{"compound": "the reaction SiH3Cl* → SiH2Cl* + H* on Ni/Si-terminated NiSi(111)", "method": "RPBE//rev-vdW-DF2", "remark": "the saddle is mainly another motion than the bond's breaking", "energy of the transition state relative to the gas-phase reactant [eV]": 0.45}
{"compound": "Ni segregant at the N-terminated Cu(111)/WC-type TaN(0001) coincidence interface", "system": "substitutional on Cu (0.8 Å from the interface plane, one solute per 0.66 nm²), 4:3 commensurate cells, misorientation 30°, TaN strains -0.6% and -0.6%", "method": "DFT (r2SCAN)", "remark": "not checked against measurements; an idealized interface, with no sites tried inside the TaN", "segregation energy from a substitutional site in bulk Cu (negative if bound) [eV]": -0.15}
{"compound": "non-crystalline Al2O3 carrying 7.2 OH per nm² of surface", "system": "C atom (bonded to H, 2 C and Ru; one of 5 alike) of intact adsorbed RuCpEt(CO)2, surface coverage 0.90 nm⁻²", "method": "PBEsol ΔSCF on r2SCAN+rVV10 geometries", "remark": "not checked against measurements; one small patch, and a learned potential made the glass; the surface is metastable, as it has a lower form", "core-level C 1s binding-energy shift (relative to C bonded to H, 2 C and Ru in gaseous RuCpEt(CO)2) [eV]": -0.55}
{"compound": "SiI surface species on C54-TiSi2(131) with Si and Ti in the outermost layer (axis lengths a < b < c)", "method": "RPBE//rev-vdW-DF2", "remark": "the same calculation in rev-vdW-DF2 missed its lab check; the surface itself rearranges; some starts fell apart, so it may be short-lived", "formation energy (against SiH4(g), HI(g) and H2(g)) [eV]": -0.96}
{"compound": "Al3Ti", "space_group": "I4/mmm, #139", "system": "tetragonal D0_22-ordered, space group I4/mmm (No. 139)", "method": "RPBE on rescaled r2SCAN geometries", "remark": "not checked against measurements", "bulk ballistic conductance per area at 300 K (along [110]) [×10¹⁵ S/m²]": 0.479}
{"compound": "Si(001)-(2×1)-H surface", "system": "reaction H* + H* → H2(g) (recombinative desorption; both atoms leave one Si atom) with both atoms from the first of two neighbouring top atoms that aren't dimerised (SiH-H and GeH-H), lateral cell area of 2.36 nm²", "method": "r2SCAN+rVV10", "zero-point correction to the activation barrier [eV]": -0.11, "zero-point correction to the reaction energy (to the separated products) [eV]": -0.15}
{"compound": "amorphous In-Zn mixed oxide with a molar In-to-Zn ratio of 1:3", "system": "O atom (bonded to 1 In and 3 Zn; 2.56 Å from the defect) at an O vacancy holding two H (charge 0; as two H on metals; the missing O was bonded to 2 In and 2 Zn; nearest metals Zn at 1.9 Å, Zn at 2.3 Å, In at 2.4 Å, In at 2.6 Å and Zn at 2.7 Å)", "method": "HSE06 on r2SCAN geometries", "remark": "such values missed their lab check; a learned potential made the glass; includes a lasting rearrangement of the glass; the sign means little, as η is near 1", "quadrupole coupling C_Q of ¹⁷O [MHz]": -2.79}
{"compound": "bare Ru(0001) versus methylated amorphous SiO2 (a model of SiOCH), with 2.8 Si-CH3 and 1.4 OH per nm²", "system": "initial uptake of bis(ethylcyclopentadienyl)ruthenium after the inhibitor aniline (100 Pa; a full layer wherever it stays), precursor at 10 Pa", "method": "transition-state theory on optB88-vdW//r2SCAN+rVV10 (no better than guessing on published processes)", "remark": "r2SCAN+rVV10 missed its lab check on sticking probabilities; first steps on ideal surfaces, not a film's selectivity; one patch of a glass that a learned potential made; the slab may have a lower form; this approach missed its lab check on selectivity; uptake on Ru(0001) may be too high; uptake on SiOCH is rough", "log10 of the uptake rate on Ru(0001) over that on SiOCH (250 °C)": 14.7, "log10 of the uptake rate on Ru(0001) over that on SiOCH (350 °C)": 12.3}